First-principles data

compound; functional; remark; result
polar orthorhombic hafnia-type HfO2 (100)/Rh (001) interface; r2SCAN+rVV10; this method failed a lab check: a work of adhesion's change between two substrates; "interfacial cleavage energy 1.88 J m-2; work of adhesion (capped at twice the metal surface energy) 1.88 J m-2; contact angle θ 113 deg"
orthorhombic YGe (010)/monoclinic Te2O5 (001) stack; r2SCAN+rVV10 with HSE06 band edges; this method failed a lab check: a barrier's change between two metals on one substrate; "ΦBn 0.39 eV; ΦBp 2.94 eV"